Calculated properties

Nb2GeC MAX phase
functional: MS0
electronic density of states near the Fermi level (within about 0.2 eV): 0.340 states/eV per atom